Simulation summary

According to r²SCAN, Ga substituting for Al (8-fold site) in Pd5Al3 (space group Pbam) (1 in 12) has a lattice parameter along the a axis of 5.382 Å, a unit-cell parameter b of 10.53 Å, a cell parameter along the c axis of 4.040 Å, an average nearest-neighbor distance at the 8-coordinate dopant site of 2.565 Å and a relative change in volume per atom of 0.157 %.
According to r²SCAN, the AgAu2Ca2In3Y (010) surface (space group Amm2, orthorhombic) (slab thickness = 20.3 Å) has a mean nearest-neighbour (NN) spacing of 2.925 Å, a slab thickness between the outermost nuclei of 18.97 Å and a min. internuclear distance of 2.824 Å.
According to HSE, the point defect V_Si^{0} in Al3Co3Si (space group R-3m, rhombohedral) (28-atom supercell, referenced to the pure elements) (remark: doubtful: it includes the strain energy of another functional's geometry) has a ΔEf of 3.31 eV.
According to sX-LDA, the Mg2PdSn2 (101) surface (space group I41/amd, tetragonal) (slab thickness = 9.1 Å) has a DOS near EF (about ±0.2 eV) of 0.179 states/eV per atom.
According to r²SCAN, the In3S2Se2 (001) surface (space group C2/m, monoclinic) (slab thickness = 13.3 Å) has a surface energy γ of 0.26 J m⁻².
At the PET-OMat-S (machine-learned potential) level, the point defect Se_Sb in half-Heusler RhSbTh (1 of 8 replaced) shows a substitution energy E_sub of -0.12 eV.
According to HSE, Ni5Pd4 (space group I4/mmm, tetragonal) (remark: doubtful: the cells may be in different spin or electronic states, so their differences needn't come from the stated change) has a DOS near EF (about ±0.4 eV) of 0.407 states/eV per atom, a spin polarisation in the vicinity of the Fermi level of -56.60 % and a highest spin moment of any atom of 1.037 μ_B.
According to rev-vdW-DF2, the (100) surface of TiBi2 (space group Fddd) (4.3 Å film) (remark: doubtful) has a WF of 4.44 eV.
According to DFT-LDA, Sr4P2ClBr (space group P2/m) has an incompressibility of 39 GPa.
According to PBEsol+DMFT, AlFe2Ti (space group P4/mmm, tetragonal) has a highest long-lived on-site d-electron moment in the paramagnetic (PM) phase of 0.428 μ_B and a largest instantaneous d-shell magnetic moment of 1.719 μ_B.
At the optB88-vdW level, the point defect Au_Bi^{0} in AuBi2Pd3Sb6 (space group R-3, rhombohedral) (48-atom supercell, referenced to the pure elements) (remark: doubtful: it includes the strain energy of another functional's geometry) shows a ΔEf of 0.23 eV.
At the GGA-PBEsol level, the point defect Ba_i^{0} in BaS8Ti4 (space group R-3m, rhombohedral) (26-atom supercell, referenced to the pure elements) shows a ΔEf of -2.53 eV.